DFT results

We ran DFT (PBEsol) on CuSbF4 (Cmmm) (at 12 GPa) (remark: doubtful) and found that its unit cell dimension b is 6.300 angstrom and its distance from copper to the closest atom in its first coordination shell is 1.918 angstrom. When orthorhombic Nb2WHfO8 (Cmm2) (lattice fixed to that of HfWTi2O8) is calculated with DFT (PBEsol), the average nearest-neighbour interatomic distance is 1.961 angstrom and the ⟨d⟩ from the Nb site to its 6 NNs is 2.018 angstrom. When In2SeS (P-6m2) (-1% uniaxial strain along [11-20]) is calculated with HSE06 hybrid DFT, the theoretical bandgap is 1.19 eV. When cubic GaTa4Te4Se4 (F-43m) is calculated with r2SCAN meta-GGA (remark: doubtful), the density of states within about 0.4 eV of the Fermi energy is 0.405 states/eV per atom. We ran DFT (PBE) on rhombohedral BaTiO3 (R3m) (-3.6% uniaxial strain along [1-100]) and found that its lattice parameter a is 5.624 angstrom, its unit-cell parameter c is 7.145 angstrom, its crystal density is 5.783 g/cm³, its average nearest-neighbour interatomic distance is 2.050 angstrom, its distance from oxygen to the closest atom in its first coordination shell is 1.850 angstrom and its distance from oxygen to the furthest atom in its first coordination sphere is 1.936 angstrom. As measured, unstrained BaTiO3 (rhombohedral, R3m) has a = 5.656, c = 6.951 Å (hexagonal axes). As measured, unstrained BaTiO3 (tetragonal, P4mm) has a density of 6.08 g/cm³ (293 K). When orthorhombic SnMgO2 (Pmm2) is calculated with rev-vdW-DF2, the volume is 17.1 Å³ per atom. When trigonal ordered InSe0.75S0.25 (P-3m1) (P-3m1 ordering, 17% unlike pairs) is calculated with PBEsol+D3(BJ), the electron band mass is 0.09 m0. We ran DFT (PBEsol) on monoclinic Al2GaInSb4 (Cm) (under uniaxial strain of +1% in the [001] direction) and found that its theoretical minimum direct band gap is 0.325 eV. We ran DFT (PBE) on monoclinic molybdenum diphosphide (C2/m) (under biaxial strain of -1.5% in the (001) plane) and found that its density of states within about 0.2 eV of the Fermi energy is 0.221 states/eV per atom, its E_strain is 7.582 meV/atom and its mean in-plane stress σ_∥ (positive = tensile) is -5.594 GPa. When tetragonal CdTi (P4/nmm) is calculated with DFT (PBE) (remark: doubtful: it includes the strain energy of another functional's geometry), the E_form is -0.06 eV atom⁻¹. We ran r2SCAN meta-GGA on orthorhombic Ga2Ru (Fddd) and found that its bulk modulus B is 179 GPa. We ran DFT (PBEsol) on tetragonal LiInO (P4/mmm) (under biaxial strain of -1.5% in the (001) plane) and found that its density of states within about 0.2 eV of the Fermi energy is 0.148 states/eV per atom, its E_strain is 3.492 meV/atom and its mean in-plane stress σ_∥ (positive = tensile) is -2.595 GPa. When tetragonal RuTiPb2O6 (I4/m) is calculated with DFT (PBEsol) (remark: doubtful: it includes the strain energy of another functional's geometry), the E_form is -1.73 eV atom⁻¹. When Sb5As3 (Cm) is calculated with PET-MAD-S 1.6 (machine-learned potential) (remark: doubtful: it relaxed to a cell whose proportions differ from the given one's by over 8%), the modulus of rigidity (Hill average) is 14.38 GPa and the Young's modulus E in the Hill approximation is 35.91 GPa. When orthorhombic Au2Ag (Immm) (under biaxial strain of -4.5% in the (001) plane, other dimensions fixed) is calculated with DFT (PBEsol), the density of states within about 0.2 eV of the Fermi energy is 0.262 states/eV per atom, the average electron speed at the Fermi level is 12.14 10⁵ m/s, the E_strain is 88.23 meV/atom and the mean in-plane stress σ_∥ (positive = tensile) is -21.13 GPa. When rhombohedral ScLiCs2Cl6 (R-3m) is calculated with DFT (PBEsol), the E_form is -2.16 eV atom⁻¹. We ran DFT (PBE) on orthorhombic Ti4Zr3N7 (Immm) (under biaxial strain of -3% in the (100) plane) and found that its distance from titanium to the furthest atom in its first coordination sphere is 2.198 angstrom and its (100) out-of-plane strain is 1.994 %. We ran MS2 on cubic CdHgSb (F-43m) (lattice fixed to that of AgCdSb) and found that its density of states within about 0.2 eV of the Fermi energy is 0.466 states/eV per atom and its average electron speed at the Fermi level is 9.694 10⁵ m/s. When trigonal ordered Cd0.8Hg0.2S (P3m1) is calculated with PBEsol+D3(BJ) (remark: doubtful: it includes the strain energy of another functional's geometry), the E_form is -0.59 eV atom⁻¹. We ran AM05 on tetragonal ordered Ga0.2Al0.8As (I-4) (lattice fixed to that of GaAl4P5) and found that its harmonic mean of the directional hole effective masses is 0.244 m0. When orthorhombic ordered FeSe0.75Te0.25 (Pmm2) (under biaxial strain of +2% in the (001) plane) is calculated with SevenNet-l3i5 (machine-learned potential), the E_strain is 5.060 meV/atom and the mean in-plane stress σ_∥ (positive = tensile) is 2.525 GPa. When tetragonal NiCo5Nb2Ti2 (P4/mmm) (under uniaxial strain of +1.5% in the [110] direction) is calculated with SevenNet-0 (machine-learned potential), the volume is 13.3 Å³ per atom. We ran DFT (PBE) on orthorhombic GaIn2As3 (Imm2) (under biaxial strain of -1% in the (001) plane) and found that its frequency of the lowest Γ-point optical mode (negative values denote imaginary frequencies) is 51.28 1/cm. We ran PBE0@PBE on tetragonal ordered Ge0.5Si2.5N4 (I-4) and found that its theoretical bandgap is 5.88 eV.